Computed values

Q: What does r2SCAN + Kubo-Greenwood on PBEsol geometries give for randomly distributed substitutional Ti on Al sites in TiAl (P4/mmm) (2.9 defects per 100 lattice sites, i.e. 6% of the Al sublattice, static lattice, directionally averaged) (remark: not checked against measurements)?
A: The residual electrical resistivity is 58.8 μΩ-cm and the ρ_res/c (c = defect concentration) is 20 μΩ cm per % of sites.

Task: estimate the binary-encounter-Bethe (BEB) theory on Hartree-Fock orbitals with an ωB97M-V threshold result for gaseous AlMe3(thf) (name: trimethyl(tetrahydrofuran)aluminium) (remark: not checked against measurements).
Answer: Maxwellian EII rate coefficient at kT_e = 2 eV 7.2e-16 m³/s, Maxwellian EII rate coefficient at kT_e = 3 eV 5.1e-15 m³/s, Maxwellian EII rate coefficient at kT_e = 5 eV 3.2e-14 m³/s and Maxwellian EII rate coefficient at kT_e = 10 eV 1.6e-13 m³/s